Computed values

YAgSnPbS4 (No. 10) by DFT-LDA → theoretical E_gap 0.48 eV
RhPdNiAl (No. 216), (110) surface, 4.2-Å-thick slab by HSE06 hybrid DFT → net magnetization 0.36 μB/atom
FePtTe4 (P2/m) by GGA-PBEsol → unit cell dimension a 5.317 Å, lattice constant b 3.860 Å, unit-cell edge length c 6.764 Å, D_calc 9.106 g/cm3, mean distance to the closest neighbouring atom 2.562 Å, average bond length from Pt to its 6 closest atoms 2.682 Å
ZnSnSb2 (No. 122) by PBEsol+D3(BJ) (remark: doubtful: the result may owe much to the strain of another method's geometry) → theoretical occupied-unoccupied gap 0.102 eV